Calculated properties

crystal, case, functional, remark, result
perovskite polymorph of KNbO3, "coherently strained (111) film, biaxial ε_∥ = -2%, R3m symmetry", r2SCAN+rVV10, not checked against measurements, Nb effective coordination number 5.6; maximum Nb displacement from the ideal position 0.17 Å; maximum O displacement from the ideal position 0.01 Å
"Pbcn-phase HfO2 with Mg and Nb substituting 6.25% and 12.5% of the cations, respectively", "σ = 0, single SQS configuration, Hf26Nb4Mg2O64", r2SCAN+rVV10, -, effective coordination number of niobium 5.5; mean Nb bond length 1.979 Å; effective coordination number of hafnium 5.7; mean Hf bond length 2.076 Å; effective coordination number of magnesium 5.8; mean Mg bond length 2.103 Å